Calculations on boron diffusion along the CSL heterointerface of Rh(111) and Ti(0001) (commensurate 16:13 supercell, rotated 13.9°, with Ti strained 1.6%/1.6%) with r2SCAN meta-GGA (remark: this method missed its lab check; an idealized interface) yield a migration barrier of the interstitial B (along [-101]) of 1.56 eV and a migration barrier of the interstitial B (along [1-21]) of 1.56 eV. With RPBE, we obtain for B diffusion along the (21-31) twin boundary in hcp Ru (remark: the same calculation in r2SCAN missed its lab check) a migration barrier of the interstitial B (along [-12-1-3]) of 0.96 eV and a migration barrier of the interstitial B (in the plane, perpendicular to [-12-1-3]) of 2.12 eV.